monoclinic Ba2Yb(BO3)2Cl (101) (space group P21/m) (Cl-terminated, with 2 O beneath) was studied in r2SCAN, where its outward shift δz of outer Cl atoms with respect to mid-slab equals 0.24 Å.
The (100) surface of Ba(OH)Br (space group Pnma) (ending in Br over O) was studied in r2SCAN, where its outward shift δz of outer Br atoms with respect to mid-slab equals -0.17 Å.
Within r2SCAN, C49 hafnium disilicide (001) (space group Cmcm) (HfSi2-terminated, with HfSi2 beneath) is found to have an outward shift δz of outer Hf atoms with respect to mid-slab of -0.10 Å.
The (001) surface plane of orthorhombic barium tetrafluoroberyllate (BaBeF4) (space group Pnma) (F-terminated, with F and Ba beneath) was studied in r2SCAN, where its outward shift δz of outer F atoms with respect to mid-slab equals -0.11 Å.
The (101) surface plane of tetragonal potassium hexabromoselenate (K2SeBr6) (space group P4/mnc) (Br-terminated, with KBr beneath) was studied in r2SCAN+rVV10, where its outward shift δz of outer Br atoms with respect to mid-slab equals -0.06 Å.
Within r2SCAN, orthorhombic MgHf2O5 (110) (space group Cmcm) (terminated by 2 O, with O beneath) is found to have an outward shift δz of outer O atoms with respect to mid-slab of -0.08 Å.
Within r2SCAN+U, monoclinic NaCr3O8 (001) (space group C2/m) (terminated by a half layer of Na, with O beneath) is found to have an outward shift δz of outer Na atoms with respect to mid-slab of -0.24 Å.
orthorhombic YSc (001) (space group Pmma) (Y-terminated, with Sc beneath) was studied in r2SCAN, where its outward shift δz of outer Y atoms with respect to mid-slab equals -0.03 Å.
Within r2SCAN, the (100) surface of SrAg (space group Pnma) (ending in Sr over Ag) is found to have an outward shift δz of outer Sr atoms with respect to mid-slab of -0.14 Å.
Within r2SCAN+U, rhombohedral SrNi(SeO4)2 (11-212) (space group R-3) (terminated by O (out of SrNiSe2O6), with O, SrNiSe2O5 (out of SrNiSe2O6) and O beneath) is found to have an outward shift δz of outer O atoms with respect to mid-slab of -0.05 Å.
stannite-type copper cobalt tin sulfide (001) (terminated by a half layer of Cu, with 2 S beneath) was studied in r2SCAN, where its outward shift δz of outer Cu atoms with respect to mid-slab equals -1.06 Å.
Within r2SCAN, monoclinic AgHgPS4 (010) (space group Pc) (S-terminated, with HgS beneath) is found to have an outward shift δz of outer S atoms with respect to mid-slab of -0.02 Å.
orthorhombic BaPd2Si2 (111) (space group Cmcm) (Si-terminated, with Pd beneath) was studied in r2SCAN, where its outward shift δz of outer Si atoms with respect to mid-slab equals -0.12 Å.
The (11-21) surface of Ba3Si6O12N2 (space group P-3) (ending in N over SiO) was studied in r2SCAN, where its outward shift δz of outer N atoms with respect to mid-slab equals 0.09 Å.
rhombohedral indium oxide (01-12) (O-terminated, with In beneath) was studied in r2SCAN, where its outward shift δz of outer O atoms with respect to mid-slab equals -0.03 Å.
Within r2SCAN, the (110) surface of SiO2 (space group Fd-3m) (ending in half a plane of O over SiO) is found to have an outward shift δz of outer O atoms with respect to mid-slab of -0.17 Å.